Calculated properties

According to r2SCAN meta-GGA, MgCuSn intermetallic in P-62m has a ΔE_f of -0.08 eV atom⁻¹. At the r2SCAN meta-GGA level, BaPd3Sn2 intermetallic in P6/mmm shows a shortest Pd–Sn distance of 2.72 angstrom and a shortest Ba–Sn distance of 3.57 angstrom. At the r2SCAN meta-GGA level, Rb3AcB2O6 in P-3m1 shows a mean atoms-in-molecules (AIM) charge on Rb of 0.85 e, a mean atoms-in-molecules (AIM) charge on Ac of 2.32 e, a mean atoms-in-molecules (AIM) charge on B of 2.39 e and a mean atoms-in-molecules (AIM) charge on O of -1.61 e. At the r2SCAN+rVV10 level, Ba6As2PN in P21/c shows a 11 component of the elastic stiffness tensor in Voigt notation of 44.5 GPa, a 12 component of the elastic stiffness tensor in Voigt notation of 29.4 GPa, a 13 component of the elastic stiffness tensor in Voigt notation of 27.8 GPa, a 22 component of the elastic stiffness tensor in Voigt notation of 62.5 GPa, a 23 component of the elastic stiffness tensor in Voigt notation of 24.3 GPa and a 33 component of the elastic stiffness tensor in Voigt notation of 48.7 GPa.